- reaction TiCpCl3* → TiCpCl2* + Cl* on Al-terminated Al3Ti(110) precovered with 2.9 CH3CH(CH2)CH3 per nm², 1.4 nm² cell: harmonic transition-state theory on r2SCAN+rVV10//rev-vdW-DF2 (remark: the same calculation in rev-vdW-DF2 missed its lab check on clean surfaces' barriers; the layer rearranges into a higher form than its reference, and a lower one may exist; the search may have missed a lower arrangement of the layer; any barrier to entering the layer is left out; may be too fast, as any rise to the separated fragments isn't counted) base-10 logarithm of the reaction probability per incident gas molecule at 300 °C, if not blocked by the layer -0.2
- the reaction SiH3N(CH3)2* → N(CH3)2* + SiH3* on Ni/Si-terminated NiSi(111) precovered with 1.9 (Cp) per nm², 1.54 nm² cell: harmonic transition-state theory on r2SCAN+rVV10//rev-vdW-DF2 (remark: the same calculation in rev-vdW-DF2 missed its lab check on clean surfaces' barriers; a lower path, on which other bonds change too, may exist; any barrier to entering the layer is left out; may be too fast, as any rise to the separated fragments isn't counted) base-10 logarithm of the reaction probability per incident gas molecule at 300 °C, if not blocked by the layer -2.5
- reaction Co(iPr-dad)2* → Co(CH3CH(CH3)NCHCNCH(CH3)CH3)(iPr-dad)* + H* on Si-terminated CoSi2(111) precovered with 5.4 Cl per nm², 1.49 nm² cell, iPr-dad: 1,4-diisopropyl-1,4-diazabutadiene: harmonic transition-state theory on rev-vdW-DF2 (remark: this method missed its lab check on clean surfaces' barriers; the barrier may be too high, as the path starts above the reactants' lowest state; any barrier to entering the layer is left out; may be too fast, as any rise to the separated fragments isn't counted) base-10 logarithm of the reaction probability per incident gas molecule at 300 °C, if not blocked by the layer 0.0
- reaction Ru(EtCp)2* → Ru(EtCp)* + (EtCp)* on Ru(10-15) precovered with 5.9 O per nm², 1.69 nm² cell: harmonic transition-state theory on r2SCAN+rVV10//rev-vdW-DF2 (remark: the same calculation in rev-vdW-DF2 missed its lab check on clean surfaces' barriers; the layer rearranges into a higher form than its reference, and a lower one may exist; the search may have missed a lower arrangement of the layer; may be too fast, as any rise to the separated fragments isn't counted) base-10 logarithm of the reaction probability per incident gas molecule at 300 °C, if not blocked by the layer 0.0
- the reaction Al(CH3)2Cl* → Al(CH3)Cl* + CH3* on Al-terminated RuAl(100) precovered with 1.9 PF3 per nm², 1.07 nm² cell: harmonic transition-state theory on rev-vdW-DF2 (remark: this method missed its lab check on clean surfaces' barriers; the surface itself rearranges; may be too fast, as any rise to the separated fragments isn't counted) base-10 logarithm of the reaction probability per incident gas molecule at 300 °C, if not blocked by the layer 0.0
- scission of surface-bound Mo(CO)₆ into surface-bound Mo(CO)₅ and CO on Mo(321) predosed with O to 10.8 atoms/nm², 1.67 nm² cell: harmonic transition-state theory on rev-vdW-DF2 (remark: this method missed its lab check on clean surfaces' barriers; the layer rearranges into a higher form than its reference, and a lower one may exist; any barrier to entering the layer is left out; may be too fast, as any rise to the separated fragments isn't counted) base-10 logarithm of the reaction probability per incident gas molecule at 300 °C, if not blocked by the layer -4.8
- reaction IrCp(CO)2* → IrCp(CO)* + CO* on Ir(111) precovered with 5.6 CO per nm², 1.61 nm² cell: harmonic transition-state theory on r2SCAN+rVV10//rev-vdW-DF2 (remark: the same calculation in rev-vdW-DF2 missed its lab check on clean surfaces' barriers; may be too fast, as any rise to the separated fragments isn't counted) base-10 logarithm of the reaction probability per incident gas molecule at 300 °C, if not blocked by the layer 0.0
- bond-breaking step CH₃CH₂I* → CH₂CH₂I* + H* on fluorine-precovered rhodium (111), 9.9 F nm⁻², 1.01 nm² cell: harmonic transition-state theory on r2SCAN+rVV10//rev-vdW-DF2 (remark: the same calculation in rev-vdW-DF2 missed its lab check on clean surfaces' barriers; the barrier may be too high, as the path starts above the reactants' lowest state; any barrier to entering the layer is left out; the slab's lower magnetic state isn't used) base-10 logarithm of the reaction probability per incident gas molecule at 300 °C, if not blocked by the layer 0.0
- elementary step Si₂H₆* → SiH₃SiH₂* + H* on tetragonal WSi₂(112) (Si termination) with CO pre-adsorbed at 9.6 per nm², 1.24 nm² cell: harmonic transition-state theory on r2SCAN+rVV10//rev-vdW-DF2 (remark: the same calculation in rev-vdW-DF2 missed its lab check on clean surfaces' barriers; the layer has a lower arrangement that the search missed; the surface itself rearranges; counts from the reactant's rearranged layer; the search may have missed a lower arrangement of the layer; may include a further rebuilding of the surface; the layer is metastable) base-10 logarithm of the reaction probability per incident gas molecule at 300 °C, if not blocked by the layer -18.5
- the reaction SiH3CH3* → CH3* + SiH3* on Si-terminated tetragonal MoSi2(112) precovered with 6.5 CH3 per nm², 1.24 nm² cell: harmonic transition-state theory on r2SCAN+rVV10//rev-vdW-DF2 (remark: the same calculation in rev-vdW-DF2 missed its lab check on clean surfaces' barriers; the layer has a lower arrangement that the search missed; the barrier may be far too high, as the path may not begin at the reactant's lowest pose; the surface itself rearranges; counts from the reactant's rearranged layer; the top may be too high, as its layer is in a higher form than the reactant's; may include a further rebuilding of the surface) base-10 logarithm of the reaction probability per incident gas molecule at 300 °C, if not blocked by the layer -28.4
- decomposition of adsorbed Ti(CH₃)Cl₃ to adsorbed Ti(CH₃)Cl₂ and adsorbed Cl on silicon-terminated C54 TiSi₂(111) with 17.6 preadsorbed titanium atoms per square nanometer, 1.36 nm² cell: harmonic transition-state theory on RPBE//rev-vdW-DF2 (remark: the program warned about an electronic state; may be too fast, as any rise to the separated fragments isn't counted) log10 of the reactive uptake coefficient per gas-surface collision at T = 300 °C 0.0
- reaction Al(CH3CH(CH2)CH3)3* → Al(CH3CH(CH2)CH3)2* + CH3CH(CH2)CH3* on Al-terminated θ-CuAl2(001) precovered with 1.1 iPr-amd per nm², 1.83 nm² cell, iPr-amd: N,N'-diisopropylacetamidinate: harmonic transition-state theory on optB88-vdW//rev-vdW-DF2 (remark: the same calculation in rev-vdW-DF2 missed its lab check on clean surfaces' barriers; the layer rearranges into a higher form than its reference, and a lower one may exist; the barrier may be far too high, as the top wasn't joined to the reactant; any barrier to entering the layer is left out; no saddle, as the path falls straight to the products; may be too fast, as any rise to the separated fragments isn't counted) base-10 logarithm of the reaction probability per incident gas molecule at 300 °C, if not blocked by the layer -4.2